Calculated properties

| Crystal | Symmetry | Method | Result |
|---|---|---|---|
| Hf6Zr3N | #36 | r2SCAN+rVV10 | ρ 10.96 g/cm³; energy above the convex hull of competing phases 24 meV/atom; cohesive energy of the solid 6.72 eV per atom; density of states at the Fermi level 0.63 per eV per atom |
| MoZn7 | Fm-3m | PBEsol | computed band gap 0.0 eV |